DFT results

| compound | case | theory | remark | core-level In 3d binding-energy shift (relative to its element's mean in the defect-free film) [eV] |
|---|---|---|---|---|
| a-InGaZnO<sub>4</sub> at a low density of 4.75 g/cm³ | In atom (with a share of the trapped electrons; neighbours O at 2.12, 2.15, 2.18 and 2.32 Å; nearest metal Ga at 2.81 Å; 1.89 Å from the defect) at an O vacancy (charge 0; the missing O was bonded to 1 In and 2 Ga; nearest metals Ga at 1.5 Å, In at 1.9 Å, Ga at 2.7 Å, Zn at 3.2 Å and Zn at 3.3 Å) | LAK ΔSCF on r2SCAN geometries | not checked against measurements; a learned potential made the glass | -0.27 |